Simulation summary

PBEsol run on marcasite-type OsP2 finished: bulk modulus B0 = 228 GPa
PBEsol run on PrCoMnSi2 (I-4m2) finished: enthalpy of formation = -0.64 eV/atom